Calculated properties

At the the study of adsorption in HSE06 (starting from r2SCAN's structures) level, the (10-10) surface of CsMo3Cl7 in P-31c shows an adsorption energy of CO by HSE06 of -0.09 eV. At the RPBE level, the (011) surface of NaAuGe in #44 (remark: relaxed again to a volume 9% larger than its try's) shows an adsorption energy of H by RPBE of 0.00 eV. At the r2SCAN+rVV10 level, the (101) surface of La₃BiO₂ in #12 shows a surface energy of 0.74 J/m2. According to r²SCAN, NaNi2Al in P63/mmc has a shear modulus of 25 GPa and a Young's modulus of 65 GPa. At the r²SCAN level, K₃ReN₃ in #14 shows an energy of formation of -0.47 eV/atom. At the GGA-PBEsol level, L21 MgNi₂Sb shows an energy of formation of -0.25 eV/atom. According to HSE06, NiAl2S4 in P-3m1 has a calculated least direct gap of 2.34 eV. At the r²SCAN level, DyIr₂Si₂ in #139 shows an elongation of the equilibrium shape of 1, a flatness of the equilibrium shape of 1.275, a share of the equilibrium shape on its main form of face of 38 %, a mean surface energy of the equilibrium shape of 1.97 J/m², a formation energy of a 5 nm particle of -0.932 eV per atom and a sphericity of the equilibrium shape of 0.95. According to LDA, Ru₁₅InB₂₄ in #156 (compare: mixture) has a volume in LDA of 9.24 Å³ per atom and a formation energy in LDA of -0.228 eV per atom. According to r²SCAN, interstitial Be (Beᵢ) in Ca₂Pt₆Ge in #12 has a binding energy of one added Be atom of -0.27 eV, a volume that one added Be atom takes up of 6.2 Å³ and a change of the cell's net moment with one Be atom added of 0.00 μB. According to r2SCAN+rVV10, Na₃AsSe₃ in #198 has a density of 3.69 g/cm³, an energy above competing phases of -42 meV/atom and a cohesive energy of 3.03 eV/atom. According to r²SCAN, Ba₅Pa₃Te₁₂ in #189 (remark: the magnetic order is undecided) has a net moment of 0.05 μB/atom. According to r²SCAN, Lu₈CuGe₃O₂₀ in #1 has a density of 7.82 g/cm³, an energy above competing phases of 82 meV/atom and a cohesive energy of 6.29 eV/atom. At the r²SCAN level, Mg₂NF in #141 shows a depth of the self-trapped hole's level of 1.25 eV and a hole self-trapping energy of 0.33 eV. According to r²SCAN, Y2Ti2O5S2 in I4/mmm has a bulk modulus of 142 GPa. At the r²SCAN level, dysprosium chromite in #62 shows a density of 8.02 g/cm³ and an energy above competing phases of -69 meV/atom. Measurements on it find a density of 7850 kg/m³. At the r²SCAN level, strontium hexaaluminate in #194 shows a volume of 9.2 Å³/atom. At the r2SCAN, Reuss's bound at 300 K level, cubic perovskite barium stannate shows a Reuss bulk modulus at 300 K by r2SCAN of 150.8 GPa. Experimentally, it has a bulk modulus of 145.87 GPa (cubic, ceramic, 298 K, about 95% dense, derived from measured E and G). At the r²SCAN level, Zr₂O in #164 shows a volume of 16.1 Å³/atom. At the r2SCAN+rVV10 level, O3-type sodium chromite shows a largest atomic moment of 2.41 μB, a magnetisation of 0.00 T and a lead of parallel spins over the best other order of -35 meV per magnetic atom. At the r²SCAN level, Zr2FeCo3 in R-3m shows an energy of formation of -0.22 eV/atom. According to r²SCAN, MgAg₄In in #12 has a bulk modulus of 86 GPa. At the r²SCAN level, Zr3Ge2 in P4/mbm shows a net moment of 0.00 μB/atom. According to r²SCAN, Ni2PdSe2 in I4/mmm has a volume of 15.7 Å³/atom. According to r²SCAN, the (111) surface of TaAl in Cmmm has a surface energy of 2.05 J/m2. According to r2SCAN, against HSE06's band edges, a Pt atom occupying a Mg lattice site (Pt_Mg) in Mg₃CdS₄ in #215 has a defect's donor level, below the conduction-band bottom of 2.35 eV, a defect's acceptor level, above the valence-band top of 2.43 eV and a defect's deepest level, from the nearer band edge of 1.42 eV. At the r2SCAN+U level, Sr₂CrWO₆ in #12 shows a largest atomic moment of 2.34 μB, a magnetisation of 0.00 T and a lead of parallel spins over the best other order of -90 meV per magnetic atom. According to r²SCAN, Fe4Ni15Sn in P4/mmm has a volume of 11.2 Å³/atom. According to r²SCAN, cubic double perovskite barium magnesium tungstate (element: H) has a mean binding energy of H in the voids of -0.41 eV and a swelling on filling with H of 47.9 %. At the r²SCAN level, CuGeF6 in I4/mmm shows a net moment of 0.12 μB/atom. At the r²SCAN level, the (112) surface of HfTiIr in #74 shows a surface energy of 2.46 J/m2. According to r²SCAN, Zr₆RuO in #2 has a net moment of 0.00 μB/atom.